With r2SCAN, we obtain for rhombohedral Pb2Pd5Se6 in R-3m, No. 166 a calculated E_g of 0.00 eV. Calculations on tetragonal Sr2PbSe3 in I4/mmm, No. 139 with r²SCAN+rVV10, averaged at 300 K yield an average effective mass of holes of 0.25 m0. Calculations on hexagonal SrAuSi in P-6m2, No. 187 with r2SCAN yield a volumetric mass density of 7.06 g cm⁻³, a formation energy ΔE_cp relative to the most competing phases of 20 meV per atom, a cohesive energy E_c of 4.00 eV atom⁻¹ and a DOS(E_F) of 0.50 per eV per atom. Calculations on monoclinic Nb5W in P2/m, No. 10 with r2SCAN yield an average volume per atom of 17.6 Å3/atom. Calculations on trigonal SrLuOsH7 in P3m1, No. 156 with r2SCAN yield an enthalpy of formation of -0.60 eV atom⁻¹. With r2SCAN, we obtain for rhombohedral TbScS2 in R-3m, No. 166 a volumetric mass density of 5.72 g cm⁻³ and a DOS(E_F) of 0.476 per eV per atom. With r²SCAN+rVV10, we obtain for orthorhombic Au2HgAs2 in Cmcm, No. 63 a calculated E_g of 0.47 eV. With DD-r²SCANH with spin-orbit coupling, we obtain for cubic calcium diiodide (CaI2) in Fd-3m, No. 227 a DD-r2SCANH minimum direct gap minus fundamental gap of 0.00 eV. Calculations on monoclinic Li3LaSbAs in P2/m, No. 10 with r2SCAN yield an average volume per atom of 21.2 Å3/atom. Calculations on hexagonal ThAg2 in P6/mmm, No. 191 with r2SCAN yield an electrical resistivity due to phonon scattering at room temperature in the direction of highest conductivity, calculated with r²SCAN of 19.50 μΩ cm, a resistivity ratio of the least conductive to the most conductive direction at the r2SCAN level of 1.09, a Ziman resistivity ρ_e-ph at T = 77 K (r²SCAN) of 4.45 μΩ cm, a r2SCAN relative temperature coefficient of the electron-phonon resistivity, d(ln ρ)/dT, at room temperature of 0.342 % per K, a Drude relaxation time at room temperature (r2SCAN) of 14.7 fs and a plasma energy ħω_p (r2SCAN) of 4.02 eV. With PET-OMAD, Reuss's bound at 300 K (on a structure that the potential relaxed and DFT didn't), we obtain for Ni11P5 in P1 a K_R (300 K, MLIP) of 179 GPa. Calculations on orthorhombic Rb2PdTe2 in Immm, No. 71 with r²SCAN+rVV10 yield an enthalpy of formation of -0.89 eV atom⁻¹. With r²SCAN+rVV10, we obtain for cubic potassium hexachlorotechnetate(IV) (K2TcCl6) in Fm-3m, No. 225 a volumetric mass density of 2.82 g cm⁻³, a formation energy ΔE_cp relative to the most competing phases of -118 meV per atom and a cohesive energy E_c of 3.53 eV atom⁻¹. Calculations on triclinic KHgSnF6 in P-1, No. 2 with r2SCAN yield a total magnetic moment per atom of 0.00 μ_B/atom. Calculations on beta-TeO2 in Pbca with an independent-particle absorption spectrum (r²SCAN, shifted to HSE06's gap) yield a refractive-index anisotropy at 589 nm of 0.245, a 589 nm refractive index of 2.23 and a calculated offset of the absorption edge above E_g of 0.28 eV. When it is measured, the size of the birefringence is 0.35 (tellurite, single crystal, at 671 nm) and the refractive index is 2.18 (tellurite, orthorhombic, at 671 nm). Calculations on cubic Ta3Al in Pm-3n, No. 223 with r2SCAN yield a calculated E_g of 0.00 eV. Experimentally, Ta3Al (phase not stated) has a band gap of 0 eV (metallic, no gap).